We ran B2GP-PLYP-D3(BJ)//ωB97X-D3(BJ) on the loss of SiH$_3$ from La(SiH$_3$)$_3$ to give La(SiH$_3$)$_2$ in the gas phase (remark: not checked against measurements) and found that its BDE(0 K) is 2.37 eV. When the gas-phase dissociation GeMe2F2 → GeMe2F + F is calculated with r2SCAN-D4//ωB97X-D3(BJ) (remark: not checked against measurements), the BDE(0 K) is 5.64 eV. When the gas-phase dissociation SiF3(NHtBu) → SiF2(NHtBu) + F is calculated with r2SCAN-D4//ωB97X-D3(BJ) (remark: not checked against measurements), the BDE(0 K) is 6.85 eV. We ran PBE0-D3(BJ)//ωB97X-D3(BJ) on the gas-phase dissociation Ir(CO)2(NO) → Ir(CO)2 + NO (remark: not checked against measurements) and found that its BDE(0 K) is 2.18 eV.